Computed values

We ran rSCAN on cubic perovskite SrHfO3 and found that its calculated energy gap is 4.3 eV. As measured, it has a band gap of 6.1 eV (cubic perovskite).

When CdMgGa4O8 in F-43m is calculated with HSE06@PBE, the calculated energy gap is 3.9 eV.

We ran hybrid DFT (HSE06) on an ultrathin sheet of InS (in the unit cell of InSe) and found that its calculated energy gap is 2.2 eV.

We ran HSE06@PBE on t-HfO2 and found that its calculated energy gap is 6.5 eV. When HfO2 (monoclinic, P21/c) is measured, the band gap is 5.7 eV.

When MoGeSi in I4mm (+0.8% (001) biaxial strain) is calculated with DFT (LDA), the calculated energy gap is 0.0 eV.

We ran HSE06@PBE on Mo2SSe3 in P-6m2 and found that its calculated energy gap is 0.9 eV.

When SnSi2Ge3 in Imm2 (uniaxially strained by -1% along [001]) is calculated with HSE06@PBE, the calculated energy gap is 0.8 eV.

We ran DFT (PBE) on Cd2LaSbO6 in R-3 and found that its calculated energy gap is 2.0 eV.

We ran GW (G₀W₀@PBE) on GeSi3 in P-4m2 and found that its calculated energy gap is 0.9 eV.

When α-quartz SiO2 is calculated with revPBE, the calculated energy gap is 5.8 eV. Measurements on it find a band gap of 8.9 eV (hexagonal, direct).

We ran DFT (PBE) on K2SnSe3 in P-1 and found that its calculated energy gap is 1.7 eV.

We ran rev-vdW-DF2 on gamma-GeTe in Pnma (+2% biaxial strain in the (001) plane, other dimensions held) and found that its calculated energy gap is 0.5 eV. In the lab, unstrained GeTe (amorphous) shows an optical gap of 0.52 eV (298 K, photon energy where absorption coefficient is 100 cm-1).

When GaInSb2 in P3m1 (+2% biaxial strain in the (0001) plane) is calculated with DFT (LDA), the calculated energy gap is 0.0 eV. Experiment gives unstrained Ga0.5In0.5Sb (alloy, F-43m) a band gap of 0.34 eV.

When Sr3Zr2O7 in I4/mmm (in the unit cell of Sr3Ru2O7) is calculated with r2SCAN+rVV10, the calculated energy gap is 4.0 eV.

We ran GW (G₀W₀@PBEsol) on LiNbO3-type MgSiO3 and found that its calculated energy gap is 7.7 eV. Experiment gives MgSiO3 (enstatite, Pbca) a band gap of 8.8 eV (300 K, normal-incidence specular reflectance).

We ran DFT (LDA) on Cu2Re2PAs in P4mm (on the lattice of Cu2Mn2PAs) and found that its calculated energy gap is 0.0 eV.

When W2MoGeSi5 in Cm (+3% (001) biaxial strain) is calculated with LAK, the calculated energy gap is 0.0 eV.

When PtIrAl in P3m1 is calculated with r2SCAN+rVV10, the calculated energy gap is 0.0 eV.

We ran HSE06@PBE on Hg2CdTe3 in C2 (-1.2% (001) biaxial strain) and found that its calculated energy gap is 1.1 eV.

When B2 ScRh is calculated with SCAN, the calculated energy gap is 0.0 eV. Experimentally, it has a band gap of 0 eV (CsCl type, a metal, no gap).

When paraelectric LiNbO3 in R-3c is calculated with DFT (r2SCAN), the calculated energy gap is 2.9 eV. Measurements on LiNbO3 (trigonal, R3c) find a band gap of 4.2 eV (single crystal).

When a sheet of SrHfTe6 (+2% biaxial strain in its plane) is calculated with DFT (PBEsol), the calculated energy gap is 0.0 eV.

We ran HSE06@PBE on GeSi3O8 in C2 (-1.6% biaxial strain in the (100) plane) and found that its calculated energy gap is 6.8 eV.

We ran GW (G₀W₀@PBE) on CaCl2 in Fm-3m and found that its calculated energy gap is 7.6 eV. When CaCl2 (Pnnm) is measured, the band gap is 10.5 eV (single crystal, XPS and quantum yield).

We ran DFT (PBE) on a sheet of PdTaNbS6 (+2% biaxial strain in its plane) and found that its calculated energy gap is 0.0 eV.

When an ultrathin sheet of WMo3SSe7 (-2% in-plane biaxial strain) is calculated with LAK, the calculated energy gap is 1.7 eV.

When Au8O3S in P-42m (-0.8% (001) biaxial strain) is calculated with PW91, the calculated energy gap is 0.4 eV.

When InGaO3 in R-3 is calculated with BLYP, the calculated energy gap is 1.7 eV. When InGaO3 (β-Ga2O3 type, C2/m) is measured, the band gap is 3.3 eV (approximate).

When FeCo2Sn3 in Cmmm (-0.5% uniaxial strain along [100]) is calculated with DFT (PBE), the calculated energy gap is 0.0 eV.

We ran DFT (PBEsol) on Sn2GeTe3 in P-3m1 (remark: doubtful: the gap is so narrow that the bands may be crossed or inverted) and found that its calculated energy gap is 0.1 eV.

When Ag2CuSn in P3m1 (under 4 GPa) is calculated with DFT (LDA), the calculated energy gap is 0.0 eV.

When HfTi2V2N5 in R3m (+0.8% (0001) biaxial strain) is calculated with DFT (PBE), the calculated energy gap is 0.0 eV.